Simulation summary

Q: What does DFT-r2SCAN give for Al3BNP3 [Cm]?
A: The hole effective mass (harmonic mean over directions) is 0.363 m₀.

Task: estimate the MS-B86bl result for RhLiTlKF₆ [F-43m].
Answer: hole effective mass (harmonic mean over directions) 5.452 m₀

Task: estimate the DFT-PBEsol result for MgHfO3 [R-3] (remark: doubtful).
Answer: hole effective mass (harmonic mean over directions) 2.106 m₀

Q: What does r2SCAN+D3(BJ) give for Hf₄TeS₃H₄Br₄ [R3m]?
A: The hole effective mass (harmonic mean over directions) is 0.756 m₀ and the ΔE_mix vs. R3m HfSHBr and R3m HfTeHBr is 4.739 meV atom⁻¹.